[PBEsol on HSE06 geometries] monoclinic HfO2 (space group P2_1/c, monoclinic), complex formed by an oxygen vacancy defect and substitutional niobium on the hafnium site, charge 0, spin 1/2, on the O site with 4 Hf at a mean 2.20 Å, about C1 symmetry, nucleus: Hf with 6 O at 2.06 to 2.19 Å, 3.35 Å from the atom with the most spin: Voronoi spin population of the atom = 0.015 electrons
[PBEsol on HSE06 geometries] 4H-SiC, complex formed by substitutional chlorine on the carbon site and substitutional beryllium on the silicon site, 4H polytype, charge 0, spin 1/2, on the hexagonal site of C and the quasi-cubic site of Si, about C1 symmetry, nucleus: Cl with 3 Si at 2.21 to 2.50 Å and 1 Be at 2.23 Å, part of the defect, 2.5 Å from the atom with the most spin: Voronoi spin population of the atom = 0.020 electrons